First-principles data

Crystal, System, Functional, Remark, Zr 3d core-level shift relative to the same atom in the defect-free structure [eV]
orthorhombic Hf0.5Zr0.5O2(100) film on an amorphous SiO2 substrate, Zr atom (bonded to 6 O at 2.02 to 2.52 Å and 1 F at 2.12 Å; bonded to the added F; 1.4 Å into the orthorhombic Hf0.5Zr0.5O2 from the interface) at an O vacancy with added F (charge +1; 0.4 Å into the orthorhombic Hf0.5Zr0.5O2 from the interface) in a stack, r²SCAN ΔSCF on HSE06 geometries, atoms' shifts narrowly missed their lab check; one small model of the interface; the alloy is an ordered stand-in, 0.44